[r²SCAN+rVV10] slab model of the orthorhombic Pca21 HfO2 (010) surface (free-standing, 4 cation layers), bulk polarization along c, pristine surfaces (remark: not checked against measurements; it may have no barrier to the lower form; only metastable): avg. bond length of surface O (CN = 2) = 1.98 Å, average net atomic charge (Bader) of surface oxygen with 2 cation neighbors = -1.23 e, avg. bond length of surface O (CN = 4) = 2.21 Å, average net atomic charge (Bader) of surface oxygen with 4 cation neighbors = -1.36 e
[r²SCAN+rVV10] free-standing (001) slab of antipolar orthorhombic (Pbca) Hf0.5Zr0.5O2 with 6 cation layers, indexing cell: 10.0 × 5.2 × 5.1 Å, cation order: alternating Hf/Zr planes, biaxial strain: +3%, adsorbates: none (remark: not checked against measurements): avg. bond length of surface O (CN = 2) = 1.97 Å, average net atomic charge (Bader) of surface oxygen with 2 cation neighbors = -1.23 e, avg. bond length of surface O (CN = 3) = 2.11 Å, average net atomic charge (Bader) of surface oxygen with 3 cation neighbors = -1.30 e
[r²SCAN+rVV10] slab model of the orthorhombic Pca21 ZrO2 (001) surface (free-standing, 6 cation layers), polar axis c, in-plane lattice relaxed, with areas as cut, with 1 × (OH⁻ added on the positive face and H⁺ added on the negative face) per 27 Å² cell (remark: not checked against measurements): mean cation–O bond length for 2-coordinate O on the negatively polarized surface = 2.01 Å, average Bader charge of O bonded to 2 cations at the negative polar face = -1.24 e, mean cation–O bond length for 3-coordinate O on the negatively polarized surface = 2.17 Å, average Bader charge of O bonded to 3 cations at the negative polar face = -1.35 e, average cation–OH bond length for 2-fold coordinated OH on the negative polar surface = 2.20 Å, average net Bader charge of 2-fold cation-coordinated OH at the negative polar surface = -0.69 e